Computed values

We ran HSE06 on r2SCAN geometries on heavily aluminum-doped SiGe (F-43m, 1.5×10²¹ dopant atoms/cm³ on 6.25% of the silicon sites) (ordered alloy, periodically repeated neutral dopants, lattice constants fixed at the undoped r2SCAN values, no SOC) (remark: not checked against measurements) and found that its zone-folding-corrected Fermi velocity ratio v_F(doped)/v_F(undoped band) is 0.99, its spectral weight of the unfolded band at the Fermi surface is 84 %, its Al character of the band at the Fermi surface is 4.4 % and its Fermi-surface band character from the original atom on the dopant site, before substitution is 2.5 %.
When single Ir atom on free-standing graphene with a C monovacancy is calculated with rev-vdW-DF2 on r2SCAN+rVV10 geometries (remark: not checked against measurements; leaving the opening costs more), the penetration barrier through the sheet from the landing site is 3.44 eV.
When a substrate-free ZrO2 film 6 cation layers thick, cut parallel to the (001) plane of the tetragonal P42/nmc crystal (Miller indices refer to a 3.6 × 3.6 × 5.2 Å cell, 1×2 supercell, clean surfaces) is calculated with r2SCAN+rVV10 (remark: this method missed its lab check), the percent change in the distance between cation planes 1 and 2 with respect to the bulk (counting inward from each surface and averaging the two) is 1.7 %, the percent change in the distance between cation planes 2 and 3 with respect to the bulk (counting inward from each surface and averaging the two) is 1.0 % and the percent change in the distance between cation planes 3 and 4 with respect to the bulk (counting inward from each surface and averaging the two) is 0.7 %.
When the band of the wag of GeH2 bonded to two Si (mixed with the twist of GeH2 bonded to two Si; one mode per cell) at the reacting site before the step Cl* + H* → HCl(g) (with one atom from each of two neighbouring top atoms that aren't dimerised (GeH-Cl and GeH-H); each site atom also has an outer H) on Si(001)-(2×1) surface terminated with hydrogen except at the reaction site (supercell cross-section 2.4 nm²) is calculated with DFT-PBEsol (remark: not checked against measurements; rough, from few k-points), the in-plane IR intensity per cell (x + y) is 35 km/mol.